We ran DFT (r2SCAN) on the (001) surface of LaCrS3 (Pnma) (6.5 Å film) and found that its net magnetic moment is 0.60 μB per atom. When the (100) surface of Mg2Ag2In (P4/mbm) (7.5 Å film) is calculated with r2SCAN+SOC, the work function is 3.85 eV. We ran DFT (r2SCAN) on the (001) surface of Cs₂Ge₂Hg₃S₈ (P-1) (8.5 Å slab) and found that its surface energy is 0.31 J/m². We ran BEEF-vdW on the (111) surface of Br₆Fr₂W (Fm-3m) (18.5 Å slab) and found that its computed band gap is 0.00 eV. We ran hybrid DFT (HSE06) on AgGeO₅Ta (C2/c) and found that its computed widest gap near the Fermi level is 3.950 eV and its computed gap between filled and empty levels is 3.950 eV. When Cr substituting for Ge in Ni2GeO4 (Fd-3m) (1 in 4) is calculated with r2SCAN+rVV10, the net spin moment of the cell is 18 μB and the largest spin moment on one atom is 1.826 μB. When In substituting for Ga in GaIr₂Zn (Fm-3m) (1 of 8 replaced) is calculated with DFT (PBEsol), the substitution energy is 1.15 eV. When neutral La on the Pd site (site 3 of 4) in Hf₂LaPd₉ (P4/mmm) (24-site supercell) is calculated with hybrid DFT (HSE06), the density of states within about 0.4 eV of the Fermi level is 0.335 states/eV per atom.